DFT results

At the r²SCAN+rVV10 level, an inhibitor layer of hexanethiol (bound by HexSH + OH* → C6H13S* + H2O) on a-SiO₂ (4.1 OH/nm²) (in-plane cell area 1.45 nm², areal density of 0.7 molecules/nm²) (remark: one patch of a glass that a learned potential made; the slab has a lower form; this layer may not form) shows a mean d_S-Si at the adsorbate-surface interface of 2.09 Å, a mean Bader charge summed over the atoms of a molecule's largest adsorbed fragment of -0.68 e and a change in surface dipole moment per simulation cell from the uninhibited surface (positive when its positive end faces outward) of -0.14 e Å.
According to r²SCAN+rVV10, an inhibitor layer of butanethiol (bound by BuSH + NH2* → C4H9S* + NH3) on NH₂/NH-terminated amorphous Si₃N₄ (4.3 NH₂/nm², 4.3 NH/nm²) (in-plane cell area 1.16 nm², areal density of 0.9 molecules/nm²) (remark: one patch of a glass that a learned potential made; the slab has a lower form; this layer may not form) has a mean d_S-Si at the adsorbate-surface interface of 2.15 Å, a mean Bader charge summed over the atoms of a molecule's largest adsorbed fragment of -0.73 e and a change in surface dipole moment per simulation cell from the uninhibited surface (positive when its positive end faces outward) of -0.18 e Å.